{"compound": "dimanganese boride (Mn2B)", "space_group": "Fddd", "system": "sheared by +2.4% between the [001] and [100] axes", "method": "r²SCAN", "density of states N(E) averaged over approximately EF ± 0.4 eV [states/eV per atom]": 0.933, "strain-induced change in total energy [meV/atom]": 2.768, "shear stress τ [GPa]": 4.304}
{"compound": "rhombohedral perovskite CuLaO3", "method": "LDA", "density of states N(E) averaged over approximately EF ± 0.4 eV [states/eV per atom]": 0.253}
{"compound": "SSc4Zr", "space_group": "C2/c", "system": "under 0.5 GPa", "method": "BEEF-vdW", "density of states N(E) averaged over approximately EF ± 0.4 eV [states/eV per atom]": 1.075}
{"compound": "Nb2Se8TiW", "space_group": "Pmm2", "method": "rVV10", "density of states N(E) averaged over approximately EF ± 0.4 eV [states/eV per atom]": 0.533, "spin polarisation in the vicinity of the Fermi level [%]": 11.00, "largest atomic spin magnetic moment [μ_B]": 0.428}